{"formula": "lead chromium tin oxide (PbCr3SnO9)", "sg": "Cc", "xc": "r2SCAN", "net magnetization [μB per atom]": 0.3}
{"formula": "intermetallic VCu3", "sg": "Fm-3m", "xc": "PET-OMat-S (machine-learned potential)", "volume [Å³/atom]": 12}
{"formula": "C18H12F4", "sg": "P-1", "xc": "HSE06+D3(BJ)", "formation energy per atom [eV atom⁻¹]": -0.2}
{"formula": "titanium molybdenum sulfide (TiMo2S8)", "sg": "P-3m1", "xc": "r²SCAN+D3(BJ)", "length of lattice vector a [angstrom]": 7.052, "cell parameter along the c axis [angstrom]": 6.004, "density ρ [g/cc]": 3.187, "mean nearest-neighbour (NN) spacing [angstrom]": 2.189, "minimum first-shell distance around Ti [angstrom]": 2.397, "maximum first-shell bond length around titanium [angstrom]": 2.397}